Computed values

Compound & Symmetry & System & Method & Remark & Result \\
\hline
MgIn & P4/mmm & - & PW91 & - & electronic density of states near the Fermi level (within about 0.2 eV) 0.406 states/eV per atom; mean Fermi speed 12.53 10⁵ m/s \\
Al$_2$CS & No. 166 & - & PBE+D4 & doubtful & electronic density of states near the Fermi level (within about 0.2 eV) 0.034 states/eV per atom \\
ScAg & - & (110)-oriented film, approximately 10 Å thick, with Zn on the outermost Sc sites & RPBE & - & electronic density of states near the Fermi level (within about 0.2 eV) 0.532 states/eV per atom \\
NiHgAl4 & R-3m & (11-20) surface, 6.2 Å film & PBEsol & - & electronic density of states near the Fermi level (within about 0.2 eV) 0.466 states/eV per atom \\
HfZrSe$_2$Te$_2$ & No. 10 & two-dimensional (2D) nanosheet, 2-layer & LDA+SOC & - & electronic density of states near the Fermi level (within about 0.2 eV) 0.164 states/eV per atom \\
HfTiC$_2$ & No. 166 & (10-10) surface plane, 5.5 Å slab & PBEsol & - & electronic density of states near the Fermi level (within about 0.2 eV) 0.654 states/eV per atom \\
WMoN$_2$ & No. 44 & (100) surface plane, 8.6 Å slab & PBE & - & electronic density of states near the Fermi level (within about 0.2 eV) 0.584 states/eV per atom \\
B2CTe & P3m1 & sheet, 5 layers & PBE+rVV10L & doubtful: differences from other cells or methods may come from unequal k-meshes, smearings or other settings & electronic density of states near the Fermi level (within about 0.2 eV) 0.262 states/eV per atom \\
ReFe$_3$ & No. 194 & - & LDA & - & electronic density of states near the Fermi level (within about 0.2 eV) 1.018 states/eV per atom \\
ScTaC$_2$ & No. 166 & (11-20) surface plane, 9.6 Å slab & PBE & - & electronic density of states near the Fermi level (within about 0.2 eV) 0.268 states/eV per atom \\
TaW & - & (100)-oriented film, approximately 8 Å thick, with Nb on the outermost Ta sites & AM05 & - & electronic density of states near the Fermi level (within about 0.2 eV) 1.063 states/eV per atom \\
hcp germanium & - & - & PBEsol & - & electronic density of states near the Fermi level (within about 0.2 eV) 0.422 states/eV per atom; mean Fermi speed 14.52 10⁵ m/s \\